Simulation summary

ScPt2In (Fm-3m), r2SCAN structure; r²SCAN + Boltzmann transport with a constant mean free path (remark: this method missed its lab check; the lattice has imaginary phonons at 295 K in one or more functionals; the bands' parts of the mean Hall coefficient nearly cancel, so unequal scattering could change even its sign); 295 K ordinary Hall coeff. (low field, − for electrons, + for holes): 0.386 ×10⁻¹⁰ m³/C
Ga8Ir3Lu3 (Immm, no. 71), r2SCAN-relaxed structure, a < b < c; PBEsol + Boltzmann transport with a constant mean free path (remark: the same calculation in r2SCAN missed its lab check; the mean Hall coefficient's sign depends on the scattering that is assumed; so anisotropic that a polycrystal's value can lie far from the mean); weak-field ordinary Hall coefficient at 295 K with the magnetic field along the a axis: -2.69 ×10⁻¹⁰ m³/C; ordinary R_H (B ∥ b, B → 0, 295 K): 3.40 ×10⁻¹⁰ m³/C; weak-field ordinary Hall constant at 295 K for a c-axis field (positive if hole-like): 1.15 ×10⁻¹⁰ m³/C; orientationally averaged weak-field ordinary Hall coefficient at 295 K: 0.619 ×10⁻¹⁰ m³/C
Ga9Ni13 (C2/m, no. 12), r2SCAN-relaxed structure, b < c < a; r²SCAN with spin–orbit coupling + Boltzmann transport with a constant relaxation time (remark: the same calculation in r2SCAN missed its lab check on Hall coefficients for a constant mean free path); orientationally averaged weak-field ordinary Hall coefficient at 295 K: -0.004 ×10⁻¹⁰ m³/C
Ti3B4 (Immm), r2SCAN structure, axes a < b < c; HSE06 + Boltzmann transport with a constant relaxation time (remark: the same calculation in r2SCAN missed its lab check on Hall coefficients for a constant mean free path; so anisotropic that a polycrystal's value can lie far from the mean); weak-field ordinary Hall coefficient at 295 K with the magnetic field along the a axis: 1.96 ×10⁻¹⁰ m³/C; ordinary R_H (B ∥ b, B → 0, 295 K): 0.478 ×10⁻¹⁰ m³/C; weak-field ordinary Hall constant at 295 K for a c-axis field (positive if hole-like): -0.201 ×10⁻¹⁰ m³/C; orientationally averaged weak-field ordinary Hall coefficient at 295 K: 0.745 ×10⁻¹⁰ m³/C
ScPdZn (Cmcm), r2SCAN structure, axes a < c < b; PBEsol + Boltzmann transport with a constant mean free path (remark: the same calculation in r2SCAN missed its lab check; the mean Hall coefficient's sign depends on the scattering that is assumed); weak-field ordinary Hall coefficient at 295 K with the magnetic field along the a axis: -0.137 ×10⁻¹⁰ m³/C; ordinary R_H (B ∥ b, B → 0, 295 K): 0.711 ×10⁻¹⁰ m³/C; weak-field ordinary Hall constant at 295 K for a c-axis field (positive if hole-like): -0.128 ×10⁻¹⁰ m³/C; orientationally averaged weak-field ordinary Hall coefficient at 295 K: 0.149 ×10⁻¹⁰ m³/C
GaPt3 (I4/mcm, no. 140), cell and coordinates from the r²SCAN meta-GGA; PBEsol + Boltzmann transport with a constant relaxation time (remark: the same calculation in r2SCAN missed its lab check on Hall coefficients for a constant mean free path; the lattice has imaginary phonons at 295 K in one or more functionals; the mean Hall coefficient's sign depends on the scattering that is assumed); weak-field ordinary Hall coefficient at 295 K with the magnetic field along the a axis: -0.188 ×10⁻¹⁰ m³/C; weak-field ordinary Hall constant at 295 K for a c-axis field (positive if hole-like): 1.17 ×10⁻¹⁰ m³/C; orientationally averaged weak-field ordinary Hall coefficient at 295 K: 0.263 ×10⁻¹⁰ m³/C
Sn4RhLi (I4/mcm, no. 140), cell and coordinates from the r²SCAN meta-GGA; PBEsol + Boltzmann transport with a constant relaxation time (remark: the same calculation in r2SCAN missed its lab check on Hall coefficients for a constant mean free path; a component's sign depends on the scattering that is assumed; may not be converged; so anisotropic that a polycrystal's value can lie far from the mean); weak-field ordinary Hall coefficient at 295 K with the magnetic field along the a axis: -0.858 ×10⁻¹⁰ m³/C; weak-field ordinary Hall constant at 295 K for a c-axis field (positive if hole-like): -1.86 ×10⁻¹⁰ m³/C; orientationally averaged weak-field ordinary Hall coefficient at 295 K: -1.19 ×10⁻¹⁰ m³/C
Sn3Ca (Pm-3m, no. 221), cell and coordinates from the r²SCAN meta-GGA; r²SCAN + Boltzmann transport with a constant relaxation time (remark: this method missed its lab check on Hall coefficients for a constant mean free path; the lattice has imaginary phonons at 295 K in one or more functionals); 295 K ordinary Hall coeff. (low field, − for electrons, + for holes): 4.32 ×10⁻¹⁰ m³/C